Calculated properties

[r2SCAN+rVV10] thallium magnesium uranium telluride Tl4MgU3Te8 (R-3m, no. 166): size of the spin moment per uranium atom with spin-orbit interaction included = 2.43 μ_B, total spin magnetic moment with spin-orbit coupling = 7.70 μB per formula unit
[r²SCAN] calcium rhodium carbide CaRh3C (Pm-3m, no. 221): Js = 0.062 T, spin polarization at the Fermi level = -2 %
[r²SCAN] ZrNb2Al intermetallic (Cmcm, no. 63): main component Vzz of the EFG tensor at Zr = 6.77 ×10²¹ V/m², Zr-site field-gradient asymmetry parameter = 0.41, magnitude of e²qQ/h at the Zr site = 28.8 MHz, highest ν_NQR(Zr) = 8.38 MHz, main component Vzz of the EFG tensor at Al = 1.61 ×10²¹ V/m², Al-site field-gradient asymmetry parameter = 0.39
[r²SCAN] HfTi3N4 (Cmmm): main component Vzz of the EFG tensor at Hf = 0.71 ×10²¹ V/m², Hf-site field-gradient asymmetry parameter = 0.52, magnitude of e²qQ/h at the Hf site = 57.8 MHz, highest ν_NQR(Hf) = 12.0 MHz
[r²SCAN] rubidium iridium fluoride Rb6IrF12 (R-3, no. 148): Js = 0.075 T
[r²SCAN] Rb2Ti6O13 (C2/m): hole effective mass along the b axis = 2.5 m_0, hole effective mass at 8 degrees from the direction perpendicular to the bc plane = 23 m_0
[r²SCAN] Mg3Ni2In7 intermetallic (Cmmm, no. 65): n(Ni 3d) per atom summed over filled states = 9.0, centroid of the occupied Ni 3d PDOS (EF = 0) = -1.79 eV, n(In 5s) per atom summed over filled states = 1.3, centroid of the occupied In 5s PDOS (EF = 0) = -5.52 eV, n(In 5p) per atom summed over filled states = 2.3, centroid of the occupied In 5p PDOS (EF = 0) = -3.32 eV
[r2SCAN+rVV10] La6AsP2Te3 (C2/m, no. 12): width of the photon-energy range with hyperbolic dispersion = 0.09 eV, average interband ε₂ between 800 and 2500 nm = 6.0
[r2SCAN+rVV10] C30H28N6NiO4S2 (P-1, no. 2): avg. Bader vol. (N) = 12.4 Å^3, avg. Bader vol. (H) = 5.9 Å^3, avg. Bader vol. (Ni) = 13.5 Å^3, avg. Bader vol. (C) = 10.2 Å^3, avg. Bader vol. (O) = 14.4 Å^3, avg. Bader vol. (S) = 25.3 Å^3
[r²SCAN] yttrium copper oxide Y2Cu2O5 (Pnma, no. 62): bulk modulus B0 = 118 GPa
[r²SCAN] NiRh5Ga4 intermetallic (P4/mmm, no. 123): interband ε2 at 0.5 eV = 29, interband ε2 at 0.75 eV = 23, interband ε2 at 1 eV = 30, interband ε2 at 1.25 eV = 27, interband ε2 at 1.5 eV = 28, interband ε2 at 2 eV = 23
[r2SCAN+rVV10] C7H8O9PbS (P-1): conduction-band mass along the layers = 6.1 m_0, electron density-of-states effective mass = 4.8 m_0, NC (300 K) = 2.6e+20 cm^-3, energy offset of the second conduction band from the first = 0.07 eV, hole effective mass = 7.2 m_0, effective hole mass in the layer plane = 22 m_0
[r2SCAN+rVV10 shifted to the HSE06 gap] C6H18Cl3InO3S3 (P-1): long-wavelength index of refraction = 1.67, optical permittivity ε_opt = 2.79, n at 589 nm = 1.69, birefringence in the long-wavelength limit = 0.061, optical anisotropy Δn (589 nm) = 0.064, constringence = 46
[r²SCAN] Sc2TiZn intermetallic (P4/mmm, no. 123): log-log slope of magnetic moment versus volume = 1.48, bulk modulus under hydrostatic loading = 74.3 GPa
[r2SCAN+U+rVV10] K6Co3Br14 (P3): g(EF) = 0.51 per eV per atom
[r2SCAN+U] magnesium chromium fluoride MgCrF6 (R-3, no. 148): electron density-of-states effective mass = 4.3 m_0, NC (300 K) = 2.2e+20 cm^-3, separation between the lowest conduction band and the next one of the same spin = 2.93 eV, absolute energy difference between the majority- and minority-spin conduction band edges = 1.59 eV, hole effective mass = 11 m_0, hole density-of-states effective mass = 16 m_0
[r²SCAN] silver niobium oxide AgNbO3 (R3c, no. 161): calculated volume deformation potential of the minimum direct band gap = 6.69 eV, bulk modulus under hydrostatic loading = 146 GPa
[r²SCAN] strontium iridium gold nitride Sr2IrAuN (P4/mmm, no. 123): reflectance at 450 nm = 45 %, reflectance at 550 nm = 53 %, reflectance at 633 nm = 51 %, reflectance at 650 nm = 50 %
[r2SCAN+U+rVV10] rubidium thallium manganese iodide RbTl2MnI6 (P1, no. 1): plasma energy ħω_p = 0.27 eV, rms Fermi velocity ⟨v_F²⟩^(1/2) = 1.02 ×10⁵ m/s, bulk resistivity × electron mean free path = 729 ×10⁻¹⁶ Ω m², smallest intraband plasma frequency = 0.20 eV, maximum plasma frequency = 0.33 eV, resistivity–mean free path product along the best axis = 544 ×10⁻¹⁶ Ω m²
[r²SCAN] yttrium copper silicide YCuSi (P-6m2, no. 187): g(EF) = 0.51 per eV per atom
[r²SCAN] LaCoIn5 (P4/mmm): G-modulus = 37.3 GPa, E = 93.8 GPa, Poisson ratio = 0.26, density ρ = 7.78 g/cm^3, bulk modulus under hydrostatic loading = 64.0 GPa, universal anisotropy = 0.12
[r²SCAN] RbNaTl4 intermetallic (P6/mmm, no. 191): magnitude of e²qQ/h at the Na site = 0.558 MHz, highest ν_NQR(Na) = 0.279 MHz, main component Vzz of the EFG tensor at Tl = 17.2 ×10²¹ V/m², Tl-site field-gradient asymmetry parameter = 0.00
[r²SCAN] calcium copper oxide Ca7Cu17O24 (Pm, no. 6): electron effective mass along a direction 6° from the reciprocal axis c* = 2.1 m_0, electron effective mass me* along the b direction = 2.5 m_0, effective electron mass at 6° to the a direction = 8.0 m_0
[r²SCAN] Au2Al intermetallic (Pnma, no. 62): Au 5d partial density of states at the Fermi level per eV per Au atom = 0.060, Al 3p partial density of states at the Fermi level per eV per Al atom = 0.22
[r2SCAN+rVV10] americium iodide Am2I5 (P21/m, no. 11): size of the spin moment per americium atom with spin-orbit interaction included = 6.20 μ_B, total spin magnetic moment with spin-orbit coupling = 12.72 μB per formula unit
[r²SCAN] Mg3AgZn8 intermetallic (R3m, no. 160): E_f = -0.14 eV atom⁻¹
[r2SCAN+U] Zn2FeSbO6 (R3, no. 146): energy offset ΔE to the next same-spin valence band = 0.02 eV
[r²SCAN] CaLaON (R3m, no. 160): NN La–N separation = 2.45 Å, NN Ca–O separation = 2.50 Å
[r²SCAN] yttrium rhodium carbide Y6Rh2C (P21/c, no. 14): bulk modulus B0 = 65 GPa
[r²SCAN] scandium bismuth phosphide Sc4BiP2 (Cmcm, no. 63): atomic volume = 21.8 Å^3/atom
[r²SCAN] MgCuAl4 intermetallic (Cmcm, no. 63): reflectance at 450 nm = 78 %, reflectance at 550 nm = 73 %, reflectance at 633 nm = 71 %, reflectance at 650 nm = 71 %
[r2SCAN+U] BaCu(SeO4)2 (P-1, no. 2): energy above the convex hull = 37 meV per atom, density ρ = 4.88 g/cm^3